First-principles data

Within a test of r2SCAN+U's magnetic order (no splitting calculated), BaDy₂NiO₅ (Immm, No. 71) is found to have an average altermagnetic spin splitting (HSE06) of 0.000 eV.
Within a study of an altermagnet's splitting in HSE06 (with r2SCAN's k-mesh correction), KMo₂F₇ (C2, No. 5) is found to have an average altermagnetic spin splitting (HSE06) of 0.018 eV.
Ba₄Cu₃FeO₈ (P4₂/mmc, No. 131) was studied in a study of an altermagnet's splitting in HSE06 (with r2SCAN's k-mesh correction) (remark: from a coarse k-mesh), where its average altermagnetic spin splitting (HSE06) equals 0.030 eV.
Within a test of r2SCAN's magnetic order (no splitting calculated), CuMg₃O₄ (I4/mcm, No. 140) is found to have an average altermagnetic spin splitting (HSE06) of 0.000 eV.
Within a test of r2SCAN+rVV10's magnetic order (no splitting calculated), AgCoCl₃ (R32, No. 155) is found to have an average altermagnetic spin splitting (HSE06) of 0.000 eV.
MgNi₂O₄ (Imma, No. 74) was studied in a study of an altermagnet's splitting in HSE06 (with r2SCAN+U's k-mesh correction), where its average altermagnetic spin splitting (HSE06) equals 0.066 eV.
Within a study of an altermagnet's splitting in HSE06 (with r2SCAN's k-mesh correction), leningradite PbCu₃V₂O₈Cl₂ (remark: from a coarse k-mesh) is found to have an average altermagnetic spin splitting (HSE06) of 0.031 eV.
CuNi₂O₃ (C2, No. 5) was studied in a study of an altermagnet's splitting in HSE06 (with r2SCAN+U's k-mesh correction) (remark: from a coarse k-mesh), where its average altermagnetic spin splitting (HSE06) equals 0.049 eV.
CsCoBr₃ (P6₃/mmc, No. 194) was studied in a test of r2SCAN+U's magnetic order (no splitting calculated), where its average altermagnetic spin splitting (HSE06) equals 0.000 eV.
Within a study of an altermagnet's splitting in HSE06 (with r2SCAN+U's k-mesh correction), RbCr₂F₆ (C2/c, No. 15) (remark: from a coarse k-mesh) is found to have an average altermagnetic spin splitting (HSE06) of 0.036 eV.
Within a test of r2SCAN+U's magnetic order (no splitting calculated), FeVO₃(OH) (Cc, No. 9) is found to have an average altermagnetic spin splitting (HSE06) of 0.000 eV.
Within a study of an altermagnet's splitting in HSE06 (with r2SCAN's k-mesh correction), NiPd2F6 (P42/mnm) (remark: from a coarse k-mesh) is found to have an average altermagnetic spin splitting (HSE06) of 0.040 eV.
RbRuTeO₆ (Imma, No. 74) was studied in a test of r2SCAN's magnetic order (no splitting calculated), where its average altermagnetic spin splitting (HSE06) equals 0.000 eV.
Within a study of an altermagnet's splitting in HSE06 (with r2SCAN's k-mesh correction), FeSbO₄ (I4₁md, No. 109) is found to have an average altermagnetic spin splitting (HSE06) of 0.168 eV.
VP₂O₇ (Fdd2, No. 43) was studied in a study of an altermagnet's splitting in HSE06 (with r2SCAN+U's k-mesh correction), where its average altermagnetic spin splitting (HSE06) equals 0.001 eV.
NiTeO₃ (Pnma, No. 62) was studied in a study of an altermagnet's splitting in HSE06 (with r2SCAN+U's k-mesh correction), where its average altermagnetic spin splitting (HSE06) equals 0.027 eV.